DFT results

According to HSE06+D3, rhombohedral ScSiSe₃ (space group R3̄) (+1.5% isotropic strain within the (0001) plane) has a computed minimum direct band gap of 2.226 eV, an energy relative to the unstrained structure of 4.040 meV/atom and an avg. in-plane stress (+ = tension) of 1.752 GPa.
According to r2SCAN, LuCo2Ga2 (space group I4/mmm) has a density ρ of 9.334 g/cm³, an average nearest-neighbour interatomic distance of 2.463 angstrom, a lattice parameter a of 3.996 angstrom, a c-axis lattice parameter of 9.632 angstrom and a mean distance d_avg of the 16 nearest atoms from the Lu site of 3.111 angstrom.
According to HSE06, monoclinic Y₄SnWS₂ (space group P2/m) has an elastic Debye temperature θ_D of 291.4 K.
According to HSE03, Fe2AuPdNi4 (space group P4/mmm) has a computed VBM–CBM gap of 0.00 eV.
At the MGGAC level, monoclinic C₂H₄P₄ (space group Cc) (at 3 GPa) shows an average electron effective mass of 0.65 m0.
According to PET-OMat-S (machine-learned potential), tetragonal Cs₃TaSe₄ (space group I4̄2m) has an average volume per atom of 52.3 Å3/atom.
According to MACE-MPA-0 (machine-learned potential), V5RhZn2 (space group P-4m2) has a c44 of 42.66 GPa, a Poisson's ratio from the Hill-averaged bulk and shear moduli of 0.332, a polycrystalline longitudinal sound velocity of 5.390 km s⁻¹, a transverse acoustic velocity v_T in polycrystalline form of 2.705 km s⁻¹ and an elastic Debye temperature θ_D of 379.8 K.
According to evGW@r2SCAN, PbCu2TiS4 (space group I222) (at 3 GPa) has a computed VBM–CBM gap of 0.75 eV.
According to PBEsol, monoclinic Li₂Al₂GeO₆ (space group C2/m) has a hole effective mass m_h* harmonically averaged over directions of 2.027 m0.
According to PBEsol, trigonal Rb₂LiCrI₆ (space group P3̄m1) (-2.25% isotropic strain within the (0001) plane) has an average volume per atom of 35.5 Å3/atom.
According to PBEsol, monoclinic K₄AuCuAsP (space group Cm) (at 1 GPa) has an average volume per atom of 26.0 Å3/atom.
According to HSE06, tetragonal MgScAl₆ (space group P4/mmm) (-1% isotropic strain within the (001) plane) has an average DOS within approximately ±0.2 eV of the Fermi level of 0.272 states/eV per atom.